DFT results

Formula	Symmetry	System	Functional	Result	expt.
stannite copper magnesium tin sulfide	-	-	r²SCAN+rVV10	ρ 4.06 g cm⁻³; energy relative to competing phases 29 meV/atom; E_coh 3.96 eV/atom	-
Ag₁₆Hg₈Ge₇RuS₃₂	P1	-	r²SCAN	ρ 5.57 g cm⁻³; energy relative to competing phases 32 meV/atom; E_coh 3.05 eV/atom	-
W₂ScCuO₈	P2/c	-	r²SCAN	ρ 7.42 g cm⁻³; energy relative to competing phases 8 meV/atom; E_coh 6.30 eV/atom	-
HfSr₄O₆	R3̄c	-	r²SCAN	ρ 6.02 g cm⁻³; energy relative to competing phases 66 meV/atom; E_coh 6.00 eV/atom	-
Zr32ON40	C2/m	no spin	r²SCAN	ρ 6.07 g cm⁻³; E_coh 7.00 eV/atom; density of states at the Fermi energy 0.086 per eV per atom	-
tricalcium aluminate (Ca₃Al₂O₆)	P1	-	r²SCAN	ρ 2.72 g cm⁻³; energy relative to competing phases 123 meV/atom; E_coh 5.94 eV/atom	Ca3Al2O6 (Pa-3): density = 3 g/cm³ (specific gravity)
rhombohedral antimony selenide	-	-	r²SCAN+D4	ρ 5.83 g cm⁻³; energy relative to competing phases 19 meV/atom	Sb2Se3 (orthorhombic, Pnma): density = 5.81 g/cm³
Y₂CI₂	P3̄m1	-	r²SCAN+rVV10	ρ 5.46 g cm⁻³; energy relative to competing phases -7 meV/atom; E_coh 5.07 eV/atom	-